Q: What does DFT-PBEsol give for an O-for-S substitution (O_{S}) in BaAu2SnS4 (space group I222) (substituted fraction x = 1/16)?
A: The theoretical largest energy gap near the Fermi level is 0.733 eV and the theoretical electronic gap between occupied and empty levels is 0.733 eV.